the aqueous conversion of [Te(C4H4O6)(OH)2] (seesaw, singlet, ligand bound by 1 alcohol O and 1 carboxyl O, protonated at alcohol O and carboxyl O) to [Te(C4H4O6)(OH)2(H2O)] (square pyramidal, singlet, ligand bound by 1 alcohol O and 1 carboxyl O, protonated at alcohol O and carboxyl O), balanced by liquid water; ligand, in any protonation state: L-tartrate by PBE0-D3(BJ)/SMD//B3LYP-D4 with no outer waters (remark: not checked against measurements) -> Gibbs energy change under standard-state conditions at 25 °C 10.5 kJ/mol